DFT results

| crystal | case | functional | minimum Sn-Si distance [Å] | minimum Sn-Ti distance [Å] | Bader charge on the tin solute [e] | change in grain boundary normal expansion with respect to the clean boundary [Å] |
|---|---|---|---|---|---|---|
| Sn on Si sites of the (131) twin boundary in the C54 polymorph of TiSi2 | 2.74 solute atoms per square nanometre, a-axis shortest, c-axis longest | r²SCAN | 2.60 | 2.71 | -0.14 | 0.22 |